At the DFT (PBE) level, zinc-blende GaSb (F-43m) (-1.2% biaxial strain in the (001) plane) shows a volume of 29.6 A^3/atom.